Simulation summary

β-Si3N4(0001) surface with 6.0 NH2/nm² and 6.0 NH/nm², reaction N-H* + Pt(MeCp)Me3 → N-Pt(MeCp)Me2* + CH4 (first ligand exchange), slab area 1.50 nm² per cell; r2SCAN+rVV10 (remark: this method missed its lab check on barriers); ΔE‡ relative to the adsorbed reactants: 2.06 eV; E(TS) − E(separated reactants): 1.40 eV; reverse activation energy relative to the adsorbed products: 1.20 eV; overall E_a (max. rise from any state to a later state, incl. desorption): 2.06 eV